Simulation summary

monoclinic MnS2O7 (space group C2)
functional: r²SCAN+U
formation energy from the elements: -1.64 eV atom⁻¹

monoclinic KCrZr2O6 (space group P2/m)
functional: r²SCAN+U
atomic volume: 15.7 A^3/atom